Calculations on CdZn3S3Te [P3m1] with r2SCAN0 yield a calculated band gap of 2.08 eV.